First-principles data

YRu2SiC (Cmcm) by DFT-r2SCAN → C44 68.8 GPa, C55 110 GPa, C66 81.7 GPa